Simulation summary

At the DFT (r2SCAN) level, cubic niobium indium antimonide Nb<sub>6</sub>InSb in Pm-3, no. 200 shows a bulk modulus of 169 GPa.